HISS predicts that interstitial H near the interface of SiO2 on Si0.75Ge0.25(001) strained to Si (0.9 Å into the Si0.75Ge0.25 from interface 2, bonded to 2 Si at charge +1, bonded to 1 Si at charge -1) (remark: one site in one model; shallow levels aren't counted) has a stable defect charge at E$_{F}$ − E$_{V}$ = 0, with E$_{V}$ that of Si$_{0.75}$Ge$_{0.25}$ of 1 e and a stable charge q at the Si$_{0.75}$Ge$_{0.25}$ conduction-band edge Fermi level position of -1 e.
HSE06 gives an O vacancy with added H near the interface of HfO2/SiO2 on Si0.75Ge0.25(001) strained to Si (0.1 Å inside the amorphous SiO$_{2}$ layer, measured from interface 1 with the upper (001) face of Si$_{0.75}$Ge$_{0.25}$) (remark: one site in one model; shallow levels aren't counted) a stable defect charge at E$_{F}$ − E$_{V}$ = 0, with E$_{V}$ that of Si$_{0.75}$Ge$_{0.25}$ of 1 e and a stable charge q at the Si$_{0.75}$Ge$_{0.25}$ conduction-band edge Fermi level position of -1 e.
r²SCAN predicts that V_Ge near the interface of Si$_{0.75}$Ge$_{0.25}$ grown pseudomorphically on Si(001) (4.9 Å deep in Si$_{0.75}$Ge$_{0.25}$ from interface 1, site coordinated by 1 Ge and 3 Si) (remark: one site in one model; shallow levels aren't counted) has a stable defect charge at E$_{F}$ − E$_{V}$ = 0, with E$_{V}$ that of Si$_{0.75}$Ge$_{0.25}$ of 0.00 e and a stable charge q at the Si$_{0.75}$Ge$_{0.25}$ conduction-band edge Fermi level position of -2 e.